CdLa$_2$SiO$_6$ (R$\bar{3}$) by DFT-HSE06 (remark: without LO-TO splitting) → highest zone-center phonon 740 cm⁻¹
SrRu2P2 (I4/mmm) by SevenNet-0 (machine-learned potential) → volume 19 Å³ per atom
magnesium niobium oxide MgNb$_2$O$_6$ (Pbcn) by PBEsol+DMFT → largest lasting moment of a d shell in the paramagnet 0.041 μB, largest instantaneous moment of a d shell 1.356 μB
LaYGa2 (P4/mmm) by DFT-PBEsol → elastic Debye temperature 264.1 K
Cd6Zn2SSe7 (P3m1), +1.5% biaxial strain in the (0001) plane by DFT-HSE06 → computed smallest direct gap 1.625 eV, energy relative to the unstrained cell 3.389 meV/atom, mean in-plane stress, positive in tension 1.317 GPa
Zn4SSe2Te (I-42m), -1% uniaxial strain along [001] by r²SCAN+rVV10+SOC → volume 23 Å³ per atom
intermetallic MgRuAl (Pmmm) by DFT-r2SCAN → magnetic moment 0.1 μB per atom
RePd2PtO6 (Cmmm) by DFT-r2SCAN → formation energy -0.7 eV per atom
SnHfSSe3 (P3m1) by SCAN (remark: doubtful: it includes the strain energy of another functional's geometry) → formation energy -0.9 eV per atom
γ′-Ni$_3$Al (Pm$\bar{3}$m) by DFT-HSE06 → volume 11 Å³ per atom
Co$_2$Ni$_4$In$_2$BC (I4/mmm) by optB86b-vdW → density of states within about 0.2 eV of the Fermi level 0.673 states/eV per atom, spin polarisation near the Fermi level -5.07 %, largest spin moment on one atom 0.504 μB
zirconium aluminum oxide Zr$_6$AlO (R$\bar{3}$) by MACE-MPA-0 (machine-learned potential) → bulk modulus 100 GPa
intermetallic TaMo$_7$ (Im$\bar{3}$m) by DFT-PBEsol → Poisson's ratio (Hill average) 0.295, longitudinal speed of sound in a polycrystal 6.265 km/s, transverse speed of sound in a polycrystal 3.379 km/s, elastic Debye temperature 449.6 K
intermetallic Ti$_6$Hf$_2$NbIn$_3$ (Cmmm) by optB86b-vdW (remark: doubtful: it includes the strain energy of another functional's geometry) → formation energy -0.1 eV per atom
osmium germanide OsGe (P2$_1$3) by DFT-HSE06 → lowest optical phonon at the zone centre (negative if imaginary) 108.7 cm⁻¹
Ta5WCN5 (P3m1) by DFT-PBEsol → density of states within about 0.4 eV of the Fermi level 0.221 states/eV per atom, shear modulus (Hill average) 235.1 GPa, Young's modulus (Hill average) 578.5 GPa, elastic constant C11 655.6 GPa, elastic constant C12 210.5 GPa, elastic constant C13 168.2 GPa
calcium magnesium selenide CaMgSe$_2$ (R$\bar{3}$m) by DFT-HSE06 → computed band gap 3.4 eV
MgZnGeS$_4$ (I$\bar{4}$), +2.4% [110] uniaxial strain by DFT-PBEsol → computed band gap 2.2 eV
intermetallic BaRh$_2$Sn$_2$ (I4/mmm) by SevenNet-l3i5 (machine-learned potential) → volume 25 Å³ per atom
zinc cadmium selenide Zn$_5$CdSe$_6$ (P31m) by DFT-r2SCAN → density 5.337 g/cm³, mean distance to the nearest neighbour 2.466 Å, lattice constant a 7.023 Å, lattice constant c 6.652 Å, mean distance from Cd to its 4 nearest neighbours 2.637 Å, mean distance from Zn to its 4 nearest neighbours 2.459 Å
ordered K$_{0.25}$Rb$_{0.75}$ClF (Amm2) by DFT-PBEsol → volume 24 Å³ per atom
Zr$_2$MoC$_2$N (P$\bar{3}$m1) by vdW-DF-cx (remark: doubtful: it includes the strain energy of another functional's geometry) → formation energy -1.1 eV per atom
ZrGeO4 (I41/a) by DFT-r2SCAN → elastic constant C44 79.96 GPa, Poisson's ratio (Hill average) 0.313, longitudinal speed of sound in a polycrystal 7.724 km/s, transverse speed of sound in a polycrystal 4.031 km/s, elastic Debye temperature 613.1 K
magnesium ruthenium cobalt silicide MgRuCoSi (F$\bar{4}$3m) by DFT-HSE06 → computed band gap 0.0 eV